MnBiSe3 (space group P2_1/m, No. 11), (010) face, slab thickness = 12.7 Å / DFT (LDA) / DOS near E_F (about ±0.2 eV) 0.421 states/eV per atom / degree of spin polarisation around E_F 0.10 % / maximum local spin moment 3.458 μB
Bi2SSe2 (space group Pnma, No. 62) / HISS / calculated lowest direct bandgap 1.884 eV
BaScAuTe3 (space group P21/m), (001) surface, 9.6 Å film / DFT-r2SCAN / electron affinity (EA) 3.91 eV
Zn2CdSe3 (space group P31m, No. 157), (10-10) face, slab thickness = 18.4 Å / HSE12s+SOC / calculated E_gap 2.33 eV